Calculated properties

NbInC2 (space group P63mc) by RPBE (remark: doubtful) => electron effective mass m* 0.63 m_e
Ti2LaNaO6 (space group Amm2) by rSCAN (remark: doubtful) => electron effective mass m* 0.67 m_e